According to r²SCAN, an In atom (neighbours O at 2.12, 2.15, 2.18, 2.21 and 2.26 Å; H at 1.91 Å; nearest metal In at 3.23 Å; 1.91 Å from the defect) at an O vacancy holding one H (charge +1; as H on metal; the missing O was bonded to 4 In; nearest metals In at 1.9 Å, In at 2.2 Å, In at 2.3 Å, In at 2.5 Å and In at 3.7 Å) in a-In₂O₃ (remark: such values missed their lab check, which had only other elements; a learned potential made the glass) has a quadrupole coupling C_Q of ¹¹⁵In of 103 MHz and a field-gradient asymmetry η of 0.14.

According to r²SCAN, an In atom (bonded to 5 O at 2.04 to 2.42 Å) in low-density amorphous InGaZnO₄ (5.24 g/cm³) (quenched, defect-free, sample ID 1) (remark: such values missed their lab check, which had only other elements; a learned potential made the glass) has a quadrupole coupling C_Q of ¹¹⁵In of 213 MHz and a field-gradient asymmetry η of 0.20.

According to r²SCAN, an In atom (bonded to 6 O; 2.61 Å from the defect) at interstitial H (charge -1; as a hydroxyl; nearest metals In at 2.6 Å, In at 2.6 Å, Ga at 2.6 Å, In at 3.0 Å and In at 3.1 Å) in a-In–Ga–Zn–O with cation ratio In:Ga:Zn = 2:1:1 (remark: such values missed their lab check, which had only other elements; a learned potential made the glass; it may ionize in a larger cell; metals trap two of the electrons, and in HSE06 such forms are almost never as stable as charge +1; includes a lasting rearrangement of the glass) has a quadrupole coupling C_Q of ¹¹⁵In of 195 MHz and a field-gradient asymmetry η of 0.10.

According to HSE06 on r²SCAN geometries, an In atom (bonded to 6 O at 2.07 to 2.63 Å) in amorphous In-Ga-Zn oxide (In:Ga:Zn = 5:1:6) (defect-free, quenched sample 3) (remark: such values missed their lab check, which had only other elements; a learned potential made the glass) has a quadrupole coupling C_Q of ¹¹⁵In of -334 MHz.

At the r²SCAN level, an In atom (neighbours O at 2.13, 2.21, 2.23, 2.26 and 2.31 Å; H at 1.82 Å; nearest metal In at 3.06 Å; 1.82 Å from the defect) at interstitial H (charge -1; as H on metal; nearest metals In at 1.8 Å, In at 2.1 Å, Ga at 3.3 Å, Zn at 3.4 Å and In at 3.6 Å) in a-In–Ga–Zn–O with cation ratio In:Ga:Zn = 2:2:1 (remark: such values missed their lab check, which had only other elements; a learned potential made the glass; usually not the lowest form at this charge) shows a quadrupole coupling C_Q of ¹¹⁵In of -204 MHz and a field-gradient asymmetry η of 0.48.

According to LAK on r²SCAN geometries, an In atom (bonded to 5 O; 2.59 Å from the defect) at interstitial H (charge -1; as a hydroxyl; nearest metals In at 2.6 Å, In at 2.6 Å, In at 2.6 Å, In at 2.7 Å and In at 3.4 Å) in a-In–Ga–Zn–O with cation ratio In:Ga:Zn = 10:1:1 (remark: such values missed their lab check, which had only other elements; a learned potential made the glass; it may ionize in a larger cell; metals trap two of the electrons, and in HSE06 such forms are almost never as stable as charge +1) has a quadrupole coupling C_Q of ¹¹⁵In of 216 MHz.

At the r²SCAN level, an In atom (bonded to 5 O; 3.16 Å from the defect) at interstitial H (charge -1; as a hydroxyl; nearest metals Ga at 2.3 Å, Zn at 2.5 Å, Ga at 2.6 Å, In at 2.8 Å and In at 2.8 Å) in a-In–Ga–Zn–O with cation ratio In:Ga:Zn = 3:2:1 (remark: such values missed their lab check, which had only other elements; a learned potential made the glass; metals trap two of the electrons, and in HSE06 such forms are almost never as stable as charge +1; includes a lasting rearrangement of the glass) shows a quadrupole coupling C_Q of ¹¹⁵In of -104 MHz and a field-gradient asymmetry η of 0.88.

According to LAK on r²SCAN geometries, an In atom (bonded to 5 O; 2.76 Å from the defect) at interstitial H (charge +1; as a hydroxyl; nearest metals Zn at 2.5 Å, Zn at 2.6 Å, In at 2.8 Å, Zn at 2.8 Å and Zn at 2.9 Å) in amorphous In-Ga-Zn oxide (In:Ga:Zn = 1:1:2) (remark: such values missed their lab check, which had only other elements; a learned potential made the glass) has a quadrupole coupling C_Q of ¹¹⁵In of -269 MHz.

According to r²SCAN, an In atom (bonded to 6 O at 2.07 to 2.34 Å) in amorphous In-Zn-O with In:Zn = 5:1 (quenched, defect-free, sample ID 1) (remark: such values missed their lab check, which had only other elements; a learned potential made the glass) has a quadrupole coupling C_Q of ¹¹⁵In of 236 MHz and a field-gradient asymmetry η of 0.76.

At the LAK on r²SCAN geometries level, an In atom (neighbours O at 2.01, 2.06, 2.12, 2.25 and 2.29 Å; nearest metal Zn at 3.02 Å; 2.56 Å from the defect) at interstitial H (charge +1; as a hydroxyl; nearest metals Zn at 2.3 Å, In at 2.6 Å, In at 2.7 Å, In at 2.8 Å and In at 2.8 Å) in amorphous In-Zn-O with In:Zn = 2:1 (remark: such values missed their lab check, which had only other elements; a learned potential made the glass) shows a quadrupole coupling C_Q of ¹¹⁵In of -285 MHz and a field-gradient asymmetry η of 0.32.

According to r²SCAN, an In atom (bonded to 6 O; 2.12 Å from the defect) at an O vacancy (charge +2; the missing O was bonded to 1 In and 2 Ga; nearest metals In at 2.1 Å, Ga at 2.3 Å, Ga at 2.5 Å, Ga at 2.6 Å and Ga at 3.5 Å) in a-In–Ga–Zn–O with cation ratio In:Ga:Zn = 2:3:1 (remark: such values missed their lab check, which had only other elements; a learned potential made the glass) has a quadrupole coupling C_Q of ¹¹⁵In of 350 MHz and a field-gradient asymmetry η of 0.05.

At the r²SCAN with semicore states level, an In atom (bonded to 6 O at 2.12 to 2.31 Å) in amorphous In-Ga-Zn oxide (In:Ga:Zn = 2:1:3) (defect-free, quenched sample 2) (remark: such values missed their lab check, which had only other elements; a learned potential made the glass; the sign means little, as η is near 1) shows a quadrupole coupling C_Q of ¹¹⁵In of -164 MHz.

At the r²SCAN level, an In atom (bonded to 5 O; 3.85 Å from the defect) at an O vacancy (charge 0; the missing O was bonded to 1 In and 3 Zn; nearest metals In at 1.2 Å, Zn at 2.0 Å, Zn at 2.4 Å, Zn at 2.8 Å and Zn at 3.3 Å) in a-In–Ga–Zn–O with cation ratio In:Ga:Zn = 3:1:1 (remark: such values missed their lab check, which had only other elements; a learned potential made the glass) shows a quadrupole coupling C_Q of ¹¹⁵In of -101 MHz and a field-gradient asymmetry η of 0.81.

At the HSE06 on r²SCAN geometries level, an In atom (neighbours O at 2.07, 2.07, 2.13, 2.16 and 2.42 Å; nearest metal In at 3.31 Å; 2.84 Å from the defect) at interstitial H (charge +1; as a hydroxyl; nearest metals In at 2.7 Å, In at 2.7 Å, In at 2.8 Å, In at 3.0 Å and In at 3.1 Å) in a-In–Ga–Zn–O with cation ratio In:Ga:Zn = 4:1:1 (remark: such values missed their lab check, which had only other elements; a learned potential made the glass; the structure isn't a minimum in HSE06; includes a lasting rearrangement of the glass) shows a quadrupole coupling C_Q of ¹¹⁵In of 215 MHz and a field-gradient asymmetry η of 0.84.

According to HSE06 on r²SCAN geometries, an In atom (bonded to 5 O at 2.07 to 2.41 Å) in amorphous In-Ga-Zn oxide (In:Ga:Zn = 3:1:2) (defect-free, quenched sample 4) (remark: such values missed their lab check, which had only other elements; a learned potential made the glass; the sign means little, as η is near 1) has a quadrupole coupling C_Q of ¹¹⁵In of -286 MHz.

At the r²SCAN level, an In atom (with a share of the trapped electrons; neighbours O at 2.24, 2.30, 2.51 and 2.54 Å; nearest metal Ga at 3.23 Å; 3.88 Å from the defect) at interstitial H (charge -1; as a hydroxyl; nearest metals Ga at 2.4 Å, In at 2.6 Å, In at 2.7 Å, Ga at 2.8 Å and Ga at 2.9 Å) in amorphous In-Ga-O with In:Ga = 1:1 (remark: such values missed their lab check, which had only other elements; a learned potential made the glass; the structure isn't a minimum in HSE06; metals trap two of the electrons, and in HSE06 such forms are almost never as stable as charge +1; includes a lasting rearrangement of the glass; the sign means little, as η is near 1) shows a quadrupole coupling C_Q of ¹¹⁵In of 285 MHz and a field-gradient asymmetry η of 0.85.

At the LAK on r²SCAN geometries level, an In atom (bonded to 6 O; 3.87 Å from the defect) at an O vacancy (charge 0; the missing O was bonded to 1 In, 1 Ga and 1 Zn; nearest metals In at 1.1 Å, Zn at 1.8 Å, Ga at 2.9 Å, Zn at 3.1 Å and Zn at 3.3 Å) in a-In–Ga–Zn–O with cation ratio In:Ga:Zn = 1:1:4 (remark: such values missed their lab check, which had only other elements; a learned potential made the glass) shows a quadrupole coupling C_Q of ¹¹⁵In of 138 MHz.

According to HSE06 on r²SCAN geometries, an In atom (bonded to 6 O; 3.80 Å from the defect) at an O vacancy (charge 0; the missing O was bonded to 4 In; nearest metals In at 1.7 Å, In at 1.8 Å, In at 2.5 Å, Zn at 2.9 Å and In at 2.9 Å) in amorphous In-Zn-O with In:Zn = 1:2 (remark: such values missed their lab check, which had only other elements; a learned potential made the glass; includes a lasting rearrangement of the glass) has a quadrupole coupling C_Q of ¹¹⁵In of 288 MHz.

At the HSE06 on r²SCAN geometries level, an In atom (bonded to 5 O; to 6 O without the defect; 2.41 Å from the defect) at an O vacancy (charge +2; the missing O was bonded to 3 In; nearest metals In at 2.1 Å, In at 2.4 Å, In at 2.5 Å, Ga at 3.1 Å and Zn at 3.5 Å) in a-In–Ga–Zn–O with cation ratio In:Ga:Zn = 5:1:3 (remark: such values missed their lab check, which had only other elements; a learned potential made the glass) shows a quadrupole coupling C_Q of ¹¹⁵In of 236 MHz.

At the r²SCAN level, an In atom (bonded to 6 O; 3.75 Å from the defect) at an O vacancy holding two H (charge 0; as two H on metals; the missing O was bonded to 2 In and 2 Ga; nearest metals Ga at 2.1 Å, In at 2.1 Å, Ga at 2.2 Å, In at 2.5 Å and Ga at 3.3 Å) in amorphous In-Ga-O with In:Ga = 3:1 (remark: such values missed their lab check, which had only other elements; a learned potential made the glass) shows a quadrupole coupling C_Q of ¹¹⁵In of -246 MHz and a field-gradient asymmetry η of 0.80.

At the r²SCAN level, an In atom (bonded to 5 O at 2.04 to 2.33 Å) in amorphous In-Zn-O with In:Zn = 1:1 (quenched, defect-free, sample ID 2) (remark: such values missed their lab check, which had only other elements; a learned potential made the glass; the sign means little, as η is near 1) shows a quadrupole coupling C_Q of ¹¹⁵In of -276 MHz and a field-gradient asymmetry η of 0.99.